Crystal, Symmetry, System, Method, Remark, "HR factor, q = -1, starting at the q = -2 geometry", "Energy of the effective phonon mode at charge -1, 1D configuration coordinate for the -1/-2 transition [meV]", "HR factor, q = -2, starting at the q = -1 geometry", "Energy of the effective phonon mode at charge -2, 1D configuration coordinate for the -1/-2 transition [meV]", Emission FWHM at 0 K for electron capture in charge state -1 [eV], Free-to-bound emission linewidth at 0 K (hole capture in charge state -2) [eV]
α-quartz silicon dioxide, P3221, "vacancy–tin complex (V_{Si}–Sn_{Si}), spin magnetic moments of 1 and 0 μB in charge states -1 and -2, respectively, metastable in charge state -2", r2SCAN, the same atoms are lower as another defect; it has rearranged away from the named sites; one vibration describes it poorly; such values missed their lab check, 32, 29, 49, 33, 0.50, 0.49